Calculations on Mg2Ir3Ga in R-3m (on the lattice of Mg2Co3Ga) with SevenNet-l3i5 (machine-learned potential) yield a shear modulus (Hill average) of 57.38 GPa, a Young's modulus (Hill average) of 161.8 GPa, an elastic constant C11 of 584.3 GPa, an elastic constant C12 of 402.4 GPa, an elastic constant C13 of 159.5 GPa and an elastic constant C33 of 324.1 GPa.